DFT results

When the surface reaction CH3O(ads) → CH3(ads) + O(ads) on ScSi(010) with mixed Sc/Si termination (c < a < b) is calculated with optB88-vdW//rev-vdW-DF2 (remark: not checked against measurements; the program warned about an electronic state), the Δ_rE for separately adsorbed species is -0.83 eV. When loss of one F atom from adsorbed SiCl2F to the surface, forming SiCl2* and F*, on Si-terminated NiSi2(111) is calculated with RPBE//rev-vdW-DF2 (remark: not checked against measurements), the Δ_rE for separately adsorbed species is 0.14 eV. We ran r²SCAN+rVV10//rev-vdW-DF2 on AlFI2* -> AlFI* + I* on γ-TiAl(110) with Al termination (remark: this method puts whole depositions too far uphill; the slab's lower magnetic state isn't used) and found that its Δ_rE for separately adsorbed species is 0.20 eV. When the reaction Ta(NH2)Cp(CO)* → Ta(NH2)(Cp)* + CO* on N-terminated ε-TaN(10-11) is calculated with r²SCAN+rVV10//rev-vdW-DF2 (remark: this method puts whole depositions too far uphill), the Δ_rE for separately adsorbed species is 0.88 eV. We ran optB88-vdW//r²SCAN+rVV10 on the reaction [C6H4N3]H* + Hf(NMe2)4 → [C6H4N3]Hf(NMe2)3* + HNMe2 (Hf(NMe2)4 = tetrakis(dimethylamido)hafnium) at a full inhibitor layer of benzotriazole (bound by benzotriazole → C6H5N3*; 1.9 per nm²) on clean (0001) surface of ruthenium (1.57 nm² of surface per supercell) (remark: not checked against measurements) and found that its final-state energy with products adsorbed, relative to reactants at infinite separation is -1.47 eV and its E(separated products) − E(separated reactants) is -1.19 eV. When the reaction O-[C5H13O2Si]* + HfCp2Me2 → O-Hf(C5H5)2Me* + [C5H13O2Si]Me (HfCp2Me2 = bis(cyclopentadienyl)dimethylhafnium) at a full inhibitor layer of trimethoxy(propyl)silane (bound by Si(nPr)(OMe)3 + H* → SiC5H13O2* + CH4O; 2.8 per nm²), less one molecule per cell, on a-SiO2 (4.1 OH/nm²) (1.45 nm² of surface per supercell) is calculated with HSE06-D3(BJ)//r²SCAN+rVV10 (remark: not checked against measurements; one patch of a glass that a learned potential made; the slab has a lower form), the final-state energy with products adsorbed, relative to reactants at infinite separation is -0.26 eV and the E(separated products) − E(separated reactants) is -0.40 eV. We ran rev-vdW-DF2//r²SCAN+rVV10 on the reaction N-H* + Mo(NMe2)4 → N-Mo(NMe2)3* + HNMe2 (Mo(NMe2)4 = tetrakis(dimethylamido)molybdenum) on beta-Si3N4 (0001) with 6.0 OH and 6.0 NH groups per nm² (1.50 nm² of surface per supercell) (remark: not checked against measurements; other bonds change too; the product isn't quite the equation's; the slab has a lower form) and found that its E(separated products) − E(separated reactants) is 0.06 eV. We ran rev-vdW-DF2 on CO2* → CO* + O* on Co(0001) (remark: not checked against measurements) and found that its Δ_rE for separately adsorbed species is -1.20 eV. We ran optB88-vdW//rev-vdW-DF2 on the reaction RhH(PF3)3* → Rh(PF3)3* + H* on Rh(111) (remark: this method puts whole depositions too far uphill; a bond is so stretched that an adsorbate may be little more than its pieces) and found that its Δ_rE for separately adsorbed species is -0.35 eV. When the reaction W(N(CH3)2)2* + O* → W(CH3NCH2)(N(CH3)2)* + OH* on W(110) is calculated with optB88-vdW//rev-vdW-DF2 (remark: this method puts whole depositions too far uphill), the Δ_rE for separately adsorbed species is 0.71 eV. When the reaction Al(C2H5)3Cl* + NiCl* → Al(C2H5)2Cl* + Ni(C2H5)Cl* on Al/Ni-terminated NiAl(110) is calculated with rev-vdW-DF2 (remark: this method puts whole depositions too far uphill), the Δ_rE for separately adsorbed species is -0.93 eV. We ran RPBE//rev-vdW-DF2 on breakdown of CH3CCCCH2 already adsorbed on Al/Rh-terminated RhAl(110) into CH3CC* and CH2C* (remark: not checked against measurements) and found that its Δ_rE for separately adsorbed species is 0.48 eV. We ran RPBE//rev-vdW-DF2 on C2H5* → CH3CH* + H* on Mo(321) (remark: not checked against measurements) and found that its Δ_rE for separately adsorbed species is 0.10 eV. We ran rev-vdW-DF2 on the SiH3SiH2SiH2* → SiH2SiH2* + SiH3* reaction on silicon-terminated PtSi(011) (axes b < a < c) (remark: not checked against measurements) and found that its Δ_rE for separately adsorbed species is -1.35 eV. When the reaction Mo(NH)Cl4* → Mo(HCl)NCl3* on Mo/N-terminated β-Mo2N(001) is calculated with rev-vdW-DF2 (remark: this method puts whole depositions too far uphill), the Δ_rE for separately adsorbed species is 1.60 eV. We ran rev-vdW-DF2 on C2H2* → 2 CH* on Ir(111) (remark: not checked against measurements) and found that its Δ_rE for separately adsorbed species is -0.63 eV.